First-principles data

uncharged 180° domain wall in SnS-type GeS monolayer, at -2% strain along the armchair axis with the other axis held, started on a row with an upper metal, two walls per 10 cells / r2SCAN+rVV10 (remark: not checked against measurements; the wall may be at a saddle, and functionals differ widely) / domain wall formation energy (< 0 when stripe domains are lower in energy): 212.38 meV/Å / DW thickness via the steepest gradient between neighboring rows: 4.2 Å / peak polar displacement between the walls normalised to that of the uniformly polarised layer: 1.07
an uncharged 180° domain wall in a CuInP2S6-type monolayer of CuGaP2S6, started between two rows of mobile ions, two walls per 4 cells / DFT (LDA) (remark: not checked against measurements; the wall may be at a saddle, and functionals differ widely) / domain wall formation energy (< 0 when stripe domains are lower in energy): -9.97 meV/Å / DW thickness via the steepest gradient between neighboring rows: 5.1 Å / peak polar displacement between the walls normalised to that of the uniformly polarised layer: 1.01
uncharged 180° domain wall in an SnS-type monolayer of Ge2STe (Ge and S above, Ge and Te below), started on a row with a lower metal, two walls per 6 cells / DFT (PBEsol) (remark: not checked against measurements; the wall may be at a saddle, and functionals differ widely) / domain wall formation energy (< 0 when stripe domains are lower in energy): 49.07 meV/Å / peak polar displacement between the walls normalised to that of the uniformly polarised layer: 0.88
an uncharged 180° domain wall in an NbOI2-type monolayer of TiOBr2, started between two chains, two walls per 4 cells / DFT (LDA) (remark: not checked against measurements; the wall may be at a saddle, and functionals differ widely) / domain wall formation energy (< 0 when stripe domains are lower in energy): 0.44 meV/Å / DW thickness via the steepest gradient between neighboring rows: 3.6 Å / peak polar displacement between the walls normalised to that of the uniformly polarised layer: 1